Calculated properties

r2SCAN+U predicts that nickel chromate in Cmcm, orthorhombic has a formation energy from the elements of -1.56 eV atom⁻¹.
RPBE predicts that a (111) slab of molybdenum nickel zinc boride MoNi20Zn2B6 in Fm-3m, cubic (remark: on (111), next to Ni) has a ΔE‡(H2* dissociation, RPBE) of 0.22 eV, a DFT-RPBE transition state energy for dissociative chemisorption of H2 of -0.15 eV and a final-state energy EFS for H2 dissociation (adjacent fragments, RPBE) of -0.52 eV.
r²SCAN predicts that Al2TiO5 in Pnma has a theoretical density of 3.70 g/cm3, a decomposition energy ΔEd (compound minus competing phases) of 41 meV/atom and an E_coh of 6.53 eV atom⁻¹. In experiments on Al2TiO5 (Cmcm), the density is 3.77 g/cm³ (theoretical density).
r²SCAN gives Zr2Sn intermetallic in P-62m, hexagonal a shear modulus G of 54 GPa and a Young's modulus of elasticity of 140 GPa.
HSE06 gives the strontium calcium fluoride Sr2CaF6 in I4/mmm, tetragonal a calculated lowest direct bandgap of 9.19 eV.
r2SCAN+rVV10 gives Al2GeTe2 in P-3m1, trigonal a theoretical density of 4.31 g/cm3, a decomposition energy ΔEd (compound minus competing phases) of 2 meV/atom and an E_coh of 3.68 eV atom⁻¹.
BEEF-vdW, on RPBE's structures predicts that the (031) surface of MgPt3Sn5 in Imm2 (slab: large) has an E_ads(O) from BEEF-vdW of 0.40 eV, a BEEF-vdW adsorption energy of CO of -0.70 eV and a ΔE_O* − ΔE_CO* (BEEF-vdW) of 1.10 eV.
r²SCAN gives a (0001) slab of aluminum niobium oxide Al2Nb6O11 in P-3m1, trigonal a surface energy σ of 1.29 J/m².
r²SCAN predicts that CoRhGe2 in P21/m has a total magnetic moment per atom of 0.00 μB per atom.
r²SCAN gives ordered Ba0.875Ca0.125O in Fm-3m, cubic a formation energy from the elements of -2.76 eV atom⁻¹.
r²SCAN gives TbIrGa intermetallic in Pnma, orthorhombic a formation energy from the elements of -0.96 eV atom⁻¹.
r2SCAN+rVV10 predicts that SnAsBr in I41/a, tetragonal has a bulk modulus K of 18 GPa.
r2SCAN+rVV10 gives ordered Sn0.2Ge0.4Si0.4 in C2/m, monoclinic a theoretical density of 4.54 g/cm3, a decomposition energy ΔEd (compound minus competing phases) of 75 meV/atom and an E_coh of 4.17 eV atom⁻¹.
r²SCAN gives the cerium terbium selenide CeTbSe3 in R3c, rhombohedral a shear modulus G of 19 GPa and a Young's modulus of elasticity of 52 GPa.
r²SCAN predicts that ScNb3N6 in C2/m has a shear modulus G of 60 GPa and a Young's modulus of elasticity of 162 GPa.
G0W0 from r2SCAN gives the lanthanum neodymium oxide La5Nd3O12 in P3m1, trigonal (start: r²SCAN) (remark: 4f levels left out) a G0W0-corrected r2SCAN minimum direct band gap of 5.88 eV and a minimum direct gap minus fundamental gap from G0W0 on top of r2SCAN of 0.19 eV.